binary-encounter-Bethe (BEB) theory on G0W0 levels//ωB97X-D3(BJ) gives gaseous InCl2(OtBu) (name: (tert-butoxo)dichloroindium) (remark: this method missed its lab check) a maximum total ionisation cross section by electron impact of 23.6 Å².